Computed values

- Mn3VCr3Ru (No. 47): r2SCAN (remark: doubtful) density of states within about 0.4 eV of the Fermi level 0.454 states/eV per atom, spin polarisation near the Fermi level 72.25 %, highest zone-centre vibration of the computed cell 277.7 cm⁻¹, largest spin moment on one atom 3.526 μB
- YTe2 (No. 129), neutral antisite Te on the Y sublattice, yttrium-rich, 24 atoms/cell: PBEsol (remark: doubtful: the cell's symmetry or starting geometry may have kept it from a lower structure) formation energy 6.43 eV
- Co7Ni (No. 71): SevenNet-l3i5 (machine-learned potential) volume 10.8 Å³/atom
- P2Se (No. 11), substitutional I on the Se site, substitution level 1/8: LDA (remark: doubtful: it includes the strain energy of another functional's geometry) substitution energy 0.29 eV
- MoWCo3Pt4 (Cm): PBEsol volume 13.5 Å³/atom
- ordered In0.6Ga0.4As0.4Sb0.6 (No. 5), substitutional N on the As site (next to 4 In), substitution level 1/6: SCAN+rVV10 (remark: doubtful: it includes the strain energy of another functional's geometry) substitution energy 1.40 eV
- Mg2CdSe2Te (No. 8), substitutional Zn on the Cd site, substitution level 1/6: r2SCAN substitution energy 0.03 eV
- CaZnP(110) surface (No. 12), film thickness 3.7 Å: r2SCAN ionization potential 4.26 eV
- NbV3S8 (No. 44): r²SCAN+D3(BJ) volume 17.9 Å³/atom
- NbAu (No. 67): SevenNet-l3i5 (machine-learned potential) (remark: doubtful: it relaxed to a cell whose proportions differ from the given one's by over 8%) lowest optical phonon at the zone centre (negative if imaginary) 51.99 cm⁻¹
- VPt3 (Pm-3m), Ge substituting for V, 1 in 8: LDA density of states within about 0.4 eV of the Fermi level 1.014 states/eV per atom, spin polarisation near the Fermi level 59.02 %, largest spin moment on one atom 1.500 μB
- WTi2Si2C5 (R3m): r²SCAN+SOC density of states within about 0.4 eV of the Fermi level 0.260 states/eV per atom